Simulation summary

Compound & Space group & Theory & Remark & Energy of mixing from LiF and NaF in the Fm-3m structure [meV/atom] \\
\hline
cubic ordered Na$_{0.75}$Li$_{0.25}$F & Pm-3m, No. 221 & DFT-r2SCAN & doubtful: the cell and its end members may not have kept one structure & 51.98 \\
NaLi3F4 & Pm-3m & DFT (LDA) & doubtful: it includes the strain energy of another functional's geometry & 76.31 \\